First-principles data

| Formula | System | Theory | Remark | Transition level above valence band of amorphous ZrO2 (+2/+1) [eV] | Transition level below conduction band of amorphous ZrO2 (+2/+1) [eV] | Transition level above valence band of amorphous Al2O3 (+2/+1) [eV] | Transition level below conduction band of amorphous Al2O3 (+2/+1) [eV] |
|---|---|---|---|---|---|---|---|
| missing O atom near the interface of amorphous ZrO2 with amorphous Al2O3 | 5.4 Å from interface 1 in a-ZrO2, coordinated by 3 Zr | HSE06 | one site in one model; a metastable level; the glass itself may hold the carrier; a lower structure may be missing; this method missed its lab check | 4.22 | 0.85 | 4.24 | 1.20 |